DFT results

[r²SCAN molecular dynamics] AlAs (space group F-43m), Al primary knock-on atom (PKA), 4-fold coordinated by As, 144 atoms in the cell, 0 K, knock-on direction ≈3° from [111] and 3° from an outward bond vector, As atom 2.5 Å ahead and 0.1 Å off that line: peak kinetic energy of the most energetic secondary recoil for a primary recoil of 20.6 eV = 12.8 eV, peak kinetic energy of the most energetic secondary recoil for a primary recoil of 22.6 eV = 14.2 eV, peak kinetic energy of the most energetic secondary recoil for a primary recoil of 24.8 eV = 15.8 eV